{"formula": "dimolybdenum nitride (Mo₂N)", "sg": "#141", "case": "rhenium interstitial defect (Reᵢ)", "xc": "DFT-r2SCAN", "QTAIM atomic charge q(Re) [e]": -0.43, "magnetic moment on the Re atom [Bohr magnetons]": 0, "defect relaxation volume [Å³]": 23.4, "shortest Re-N interatomic distance [angstrom]": 2.13, "shortest Re-Mo interatomic distance [angstrom]": 2.30}
{"formula": "titanium monosilicide (TiSi)", "sg": "#62", "case": "vacancy-mediated migration of rhenium, Ti-site substitution plus Ti vacancy, b < c < a cell convention", "xc": "DFT-r2SCAN", "Bader atomic charge of rhenium in the transition-state configuration [e]": -0.81, "magnetic moment of Re at the transition state [Bohr magnetons]": 0, "relaxation volume ΔV_rel at the transition state [Å³]": 4.9, "closest Re-Si contact in the saddle-point configuration [angstrom]": 2.32, "closest Re-Ti contact in the saddle-point configuration [angstrom]": 2.55}